First-principles data

r2SCAN gives hexagonal Ag3Gd3Si2Ge (space group P-62m) a formation energy from the elements of -0.6 eV atom⁻¹.
PET-OMAD-S+D3(BJ) (machine-learned potential) predicts that trigonal PbCa2Cl6 (space group P-31m) (P-31m ordering, 33% unlike pairs) has a formation energy from the elements of -2.1 eV atom⁻¹.
SevenNet-0 (machine-learned potential) predicts that MnAg2 (space group C2/m) has a formation energy from the elements of 0.2 eV atom⁻¹.
MACE-MPA-0 (machine-learned potential) gives tetragonal Al4FeSc2Ge2 (space group I4/mmm) a formation energy from the elements of -0.5 eV atom⁻¹.